Calculations on Re diffusion in bulk Rh with PBEsol (remark: the same calculation in r2SCAN missed its lab check) yield an energy of Re in the substitutional position above its ground-state configuration there of 0.00 eV.

With RPBE, we obtain for Re diffusion in bulk Ir (remark: the same calculation in r2SCAN missed its lab check) an energy of Re in the substitutional position above its ground-state configuration there of 0.00 eV.

Calculations on Re transport along the (10-11)/[1-210] symmetric tilt grain boundary in hexagonal close-packed Ru with RPBE (remark: the same calculation in r2SCAN missed its lab check) yield an energy of Re in the substitutional position above its ground-state configuration there of 0.00 eV and an energy of the Re_Ru–V_Ru pair relative to the most stable Re state there of 1.84 eV.